First-principles data

A complex of a S dopant on an O site and a N dopant on an O site in monoclinic hafnia (charge 0, spin 1/2, on the O site with 4 Hf at a mean 2.20 Å and the O site with 3 Hf at a mean 2.08 Å, about C1 symmetry, nucleus: Hf with 6 O at 2.04 to 2.27 Å and 1 S at 2.43 Å, 4.15 Å from the atom with the most spin) was studied in PBEsol on HSE06 geometries (remark: this charge is never the stable one), where its Voronoi spin population of the atom equals 0.013 electrons.